First-principles data

Ti9Cd2Tl2Al2C5 (space group P-6m2) by r²SCAN+rVV10 → magnetic moment 0.00 μB/atom
Cu4CdZnGe2O8 (space group P2/c) by r2SCAN → formation energy -1.23 eV/atom
(001)-oriented orthorhombic palladium disulfide surface (space group Pbca) by r²SCAN+rVV10 → surface energy 0.23 J/m2
Pd15CuBeBi7 (space group P1) by r2SCAN → formation energy -0.20 eV/atom